DFT results

Formula & Space group & System & Theory & Formation energy with Fermi level at valence band top (charge +1) [eV] & Formation energy with Fermi level at valence band top (charge 0) [eV] & Formation energy with Fermi level at valence band top (charge -1) [eV] \\
\hline
As$_{2}$SeS$_{2}$ & P2$_{1}$/c & Sn at the As position, Wyckoff 4e, fractional coordinates (0.29, 0.67, 0.98), defect formation energy minimized over allowed chemical potentials & r2SCAN+rVV10 with HSE06 band edges & 0.83 & 1.14 & 1.89 \\